[PBE0@PBE] aluminum tantalate [#119]: calculated band gap = 4.8 eV
[DFT (r2SCAN)] CuAgIr [#156] (remark: doubtful): mean Fermi velocity = 4.068 10⁵ m/s
[optB88-vdW] In2TeSe [#160]: volume = 34 Å³/atom
[DFT (LDA)] vanadium ditelluride, freestanding sheet, +2.25% uniaxial strain in its plane, at right angles to a shortest lattice vector, other dimensions held: work function = 4.9 eV
[DFT (r2SCAN)] Sn2CuAg5 [#6], -2% uniaxial strain along [010]: density of states within about 0.4 eV of the Fermi level = 0.251 states/eV per atom, energy relative to the unstrained cell = 2.028 meV/atom, uniaxial stress, positive in tension = -1.869 GPa
[rev-vdW-DF2] GeSb2Se4 [#119]: energy of formation = -0.2 eV/atom
[rev-vdW-DF2] ScCsBr2Cl [#123], +2.25% biaxial strain in the (110) plane: volume = 31 Å³/atom
[DFT-PBEsol] Pt5B4 [P63/mmc]: density = 16.34 g/cm³, mean distance to the nearest neighbour = 2.128 Å, lattice constant a = 3.615 Å, lattice constant c = 18.29 Å, mean distance from the Pt site to its first shell of neighbours = 2.288 Å
[MACE-MPA-0 (machine-learned potential)] NbMo3 [R-3m]: lowest optical phonon at the zone centre (negative if imaginary) = 157.7 cm⁻¹
[revPBE] WZrNb2Ta2N6 [#174]: density of states within about 0.4 eV of the Fermi level = 0.134 states/eV per atom
[PET-OMat-S (machine-learned potential)] Cs2Ge2Cl3Br3 [#8] (remark: without LO-TO splitting): top optical phonon = 253 cm-1
[DFT-PBE] SnSb7 [#160], +0.5% uniaxial strain along [11-20]: density of states within about 0.2 eV of the Fermi level = 0.337 states/eV per atom, energy relative to the unstrained cell = 0.184 meV/atom, uniaxial stress, positive in tension = 0.259 GPa